trigonal Pd₂TiTe₄Se₂ (No. 156), sheet, 1-layer slab
functional: DFT-PBE
density of electronic states g(E) within roughly 0.2 eV on either side of the Fermi level: 0.515 states/eV per atom

LiCa3MgB3N6 (R-3m), O substituting for N, 1 in 12
functional: DFT (LDA)
remark: doubtful: the moment doesn't fit the electron count, so bands are partly filled on this k-mesh
calculated maximum gap around the Fermi energy: 1.214 eV
calculated HOMO-LUMO energy gap ΔEHL: 0.000 eV

alpha-wolfram, neutral interstitial C (Cᵢ), 32-atom simulation cell
functional: revTPSS
density of electronic states g(E) within roughly 0.4 eV on either side of the Fermi level: 0.498 states/eV per atom

cubic dipotassium hexachloropalladate (No. 225), (111) surface, 17.2 Å thin film
functional: PET-OMat-S+D3(BJ) (machine-learned potential)
surface energy γ: 0.18 J m-2

tetragonal indium monophosphide (No. 129)
functional: PBE+D3
average electron speed at the Fermi level: 3.842 10⁵ m/s

trigonal indium monoarsenide (No. 156), neutral As on the In site (AsIn), 36-atom simulation cell
functional: DFT-PBEsol
average outward displacement of the defect's nearest neighbors: -0.029 Å
largest host-atom relaxation distance: 0.044 Å

Ag2PdO2 (Immm), (010) surface, 9.1 Å film
functional: DFT (r2SCAN)
mean nearest-neighbour (NN) spacing: 2.143 Å
slab thickness between the outermost nuclei: 6.891 Å
minimum atomic pair distance r_min: 2.038 Å

AgCuO (P4322), (100) surface, 8.8 Å film
functional: DFT-PBEsol
mean nearest-neighbour (NN) spacing: 1.902 Å
slab thickness between the outermost nuclei: 8.044 Å
minimum atomic pair distance r_min: 1.737 Å

orthorhombic NiFe₃ (No. 65)
functional: DFT-PBEsol
remark: doubtful
density of electronic states g(E) within roughly 0.2 eV on either side of the Fermi level: 1.032 states/eV per atom
spin polarisation in the vicinity of the Fermi level: -18.27 %

monoclinic ordered YScAl₀.₅In₀.₅N₃ (No. 8)
functional: DFT-PBEsol
hole effective mass (harmonic mean over directions): 0.467 m_0
energy of mixing ΔE_mix (reference states: Y₂Sc₃InN₆ and Y₂Al₃InN₆, both in space group C2/m): 38.94 meV per atom

monoclinic ordered Hf₀.₇₅Zr₀.₂₅Se₁.₂₅Te₀.₇₅ (No. 6), neutral missing Te atom (VTe) (site 2 of 3), 24-atom simulation cell
functional: PBE+D3(BJ)
remark: doubtful: the moment doesn't fit the electron count, so bands are partly filled on this k-mesh
total magnetization of the cell: 1.348 μB
largest on-site spin moment: 0.204 μB

tetragonal ordered Al₀.₅Ga₀.₅Sb (No. 115)
functional: DFT-PBE
mean atomic volume: 30.0 Å^3/atom

orthorhombic Ti₃TaSi₃Ge (No. 25), substitutional Zr on the Ti site (ZrTi) (site 2 of 3), -1.2% biaxial strain in the (001) plane (indexed on the ordered cell), 16.7% Zr doping
functional: SCAN
density of electronic states g(E) within roughly 0.4 eV on either side of the Fermi level: 0.495 states/eV per atom

rhombohedral ordered Na₀.₅Li₀.₅Ta₀.₇₅Nb₀.₂₅O₃ (No. 146)
functional: DFT-PBEsol
hole effective mass (harmonic mean over directions): 2.563 m_0
energy of mixing ΔE_mix (reference states: NaLiTa₂O₆ and NaLiNb₂O₆, both in space group R3): 1.089 meV per atom

rock-salt sodium hydride, (110) surface, 6.8 Å thin film
functional: DFT (LDA)
surface energy γ: 0.59 J m-2

rhombohedral Sb₂STe₂ (No. 160), sheet, 1-layer slab
functional: PBE+D3(BJ)
remark: doubtful
EA: 4.84 eV